* LiPaNSe in R3̄m, no. 166: r²SCAN shifted to the HSE06 gap real part of the refractive index at 589 nm with the electric field perpendicular to c 1.97, refractive index along the c axis at 589 nm 2.75
* Na₃V(BO₃)(PO₄) in P2₁/m, no. 11: r²SCAN+U shifted to the HSE06 gap index of refraction at 589 nm along a principal axis tilted 28° from a 1.62, refractive index along the b axis at 589 nm 1.62, refractive index n for 589 nm light polarised at 27° to the c axis 1.71
* Sr₆CaMn₄O₁₃ in P2₁, no. 4: r²SCAN+U shifted to the HSE06 gap refractive index n for 589 nm light polarised at 36° to the c axis 2.02, refractive index along the b axis at 589 nm 2.04, index of refraction at 589 nm along a principal axis tilted 32° from a 2.13
* C₄H₇CuNO₅ in P2₁/c, no. 14: r²SCAN+rVV10 shifted to the HSE06 gap refractive index n for 589 nm light polarised at 15° to the c axis 1.58, refractive index along the b axis at 589 nm 1.61, index of refraction at 589 nm along a principal axis tilted 25° from a 1.64
* B₄TeO₈ in C2/c, no. 15: r²SCAN shifted to the HSE06 gap refractive index along the b axis at 589 nm 1.86, refractive index n for 589 nm light polarised at 12° to the c axis 1.95, index of refraction at 589 nm along a principal axis tilted 36° from a 2.00
* Sb₆O₅F₈ in P1, no. 1: r²SCAN+rVV10 shifted to the HSE06 gap index of refraction at 589 nm for light polarized almost perpendicular to the ac-plane 1.87, refractive index n for 589 nm light polarised at 11° to the c axis 1.88, n (λ = 589 nm, E nearly ⊥ bc) 1.97
* PbAlCl₅ in C2/c, no. 15: r²SCAN shifted to the HSE06 gap + spin-orbit coupling refractive index along the b axis at 589 nm 1.81, n (λ = 589 nm, E nearly ⊥ bc) 1.81, refractive index n for 589 nm light polarised at 3° to the c axis 2.02
* PtS₂ (platinum(IV) sulfide) in P6₃mc, no. 186: r²SCAN+rVV10 shifted to the HSE06 gap real part of the refractive index at 589 nm with the electric field perpendicular to c 4.67, refractive index along the c axis at 589 nm 4.02
* Rb₂MnBrCl₅ in I4mm, no. 107: r²SCAN+U+rVV10 shifted to the HSE06 gap real part of the refractive index at 589 nm with the electric field perpendicular to c 2.32, refractive index along the c axis at 589 nm 2.58
* AlTeBr in C2/m, no. 12: r²SCAN+rVV10 shifted to the HSE06 gap refractive index n for 589 nm light polarised at 36° to the c axis 2.21, index of refraction at 589 nm along a principal axis tilted 39° from a 2.27, refractive index along the b axis at 589 nm 2.41
* ordered CdTe₀.₂₅Se₀.₇₅ in Pmm2, no. 25: r²SCAN+rVV10 shifted to the HSE06 gap refractive index at 589 nm for light polarized along a 2.73, refractive index along the b axis at 589 nm 2.76, refractive index along the c axis at 589 nm 2.76
* C14H19BO4 in P21: r²SCAN+rVV10 shifted to the HSE06 gap refractive index n for 589 nm light polarised at 37° to the c axis 1.60, refractive index along the b axis at 589 nm 1.69, index of refraction at 589 nm along a principal axis tilted 14° from a 1.75
* C₁₀H₁₀ClNO in P2₁, no. 4: r²SCAN+rVV10 shifted to the HSE06 gap index of refraction at 589 nm along a principal axis tilted 44° from a 1.70, refractive index along the b axis at 589 nm 1.93, refractive index n for 589 nm light polarised at 35° to the c axis 2.16
* Cs3CePm2S6 in C2/m: r²SCAN+rVV10 shifted to the HSE06 gap refractive index n for 589 nm light polarised normal to (001) 2.02, refractive index along the b axis at 589 nm 2.10, refractive index at 589 nm for light polarized along a 2.10
* LiBaInF₆ in P3̄1c, no. 163: r²SCAN shifted to the HSE06 gap real part of the refractive index at 589 nm with the electric field perpendicular to c 1.45, refractive index along the c axis at 589 nm 1.46
* Rb₂Y₂TeSe₃ in P3m1, no. 156: r²SCAN+rVV10 shifted to the HSE06 gap real part of the refractive index at 589 nm with the electric field perpendicular to c 2.56, refractive index along the c axis at 589 nm 2.39